Calculated properties

Calculations on BaIr2Ga2 in Fddd with r2SCAN yield a nearest neighbours (Ir–Ga) of 2.43 Å and a nearest neighbours (Ba–Ga) of 3.42 Å.
Calculations on C<sub>14</sub>H<sub>14</sub>CuIN<sub>2</sub>O<sub>2</sub> in Pc, monoclinic with r²SCAN+rVV10 yield a nearest neighbours (H–C) of 1.08 Å, a nearest neighbours (C–O) of 1.22 Å, a nearest neighbours (N–C) of 1.34 Å, a nearest neighbours (C–C) of 1.38 Å, a nearest neighbours (N–Cu) of 2.00 Å and a nearest neighbours (Cu–I) of 2.61 Å.
With r2SCAN, we obtain for CoPd<sub>2</sub>Pt<sub>6</sub> in P-6m2, hexagonal a nearest neighbours (Co–Pt) of 2.60 Å, a nearest neighbours (Pt–Pt) of 2.61 Å and a nearest neighbours (Pd–Pd) of 2.72 Å.
With r²SCAN+rVV10, we obtain for Cs2AgAuTe2 in P-6m2 a nearest neighbours (Ag–Te) of 2.75 Å, a nearest neighbours (Au–Te) of 2.75 Å and a nearest neighbours (Cs–Te) of 3.89 Å.
Calculations on Ni5PtAl6 in Cmmm with r2SCAN yield a nearest neighbours (Ni–Al) of 2.45 Å and a nearest neighbours (Pt–Al) of 2.55 Å.
With r2SCAN, we obtain for Y<sub>5</sub>Ge<sub>4</sub> in Cmce, orthorhombic a nearest neighbours (Ge–Ge) of 2.78 Å and a nearest neighbours (Y–Ge) of 2.97 Å.
Calculations on Sm<sub>2</sub>Ni<sub>2</sub>In in Cmmm, orthorhombic with r2SCAN yield a nearest neighbours (Ni–Ni) of 2.41 Å, a nearest neighbours (Sm–Ni) of 2.87 Å and a nearest neighbours (Ni–In) of 2.89 Å.
Calculations on La6CoPd2Pt in P21/c with r2SCAN yield a nearest neighbours (La–Co) of 2.62 Å, a nearest neighbours (La–Pt) of 2.88 Å and a nearest neighbours (La–Pd) of 2.97 Å.